{"formula": "Bi2O6U", "sg": "P-3m1, trigonal", "case": "(11-20) facet, 3.9 Å film", "xc": "HISS", "EA [eV]": 2.83}